Computed values

Task: estimate the HSE06 + spin-orbit coupling result for hole carriers in S$_{2}$Ti (P6$_{3}$mc).
Answer: maximum PF/τ at 300 K with a Seebeck coefficient of at least 100 μV/K in magnitude 9.6 ×10¹⁰ W/(m K² s)

Q: What does r2SCAN + spin-orbit coupling give for electron carriers in ordered MgSe$_{0.5}$S$_{0.5}$ (P$\bar{4}$m2)?
A: The maximum PF/τ at 300 K is 2.6 ×10¹⁰ W/(m K² s), the maximum PF/τ at 600 K is 9.7 ×10¹⁰ W/(m K² s) and the maximum PF/τ at 900 K is 21 ×10¹⁰ W/(m K² s).

Task: estimate the HSE06 + spin-orbit coupling result for electron carriers in C$_{14}$H$_{18}$CdO$_{12}$S$_{2}$ (P$\bar{1}$).
Answer: maximum PF/τ at 300 K 7.2 ×10¹⁰ W/(m K² s), maximum PF/τ at 600 K 11 ×10¹⁰ W/(m K² s) and maximum PF/τ at 900 K 12 ×10¹⁰ W/(m K² s)

Q: What does HSE06 + spin-orbit coupling give for holes in KLaS2 (R-3m)?
A: The maximum PF/τ at 300 K is 16 ×10¹⁰ W/(m K² s), the maximum PF/τ at 600 K is 36 ×10¹⁰ W/(m K² s) and the maximum PF/τ at 900 K is 49 ×10¹⁰ W/(m K² s).